At the TM level, MoNbCN in R3m, no. 160 shows a volume of 10.7 Å^3/atom.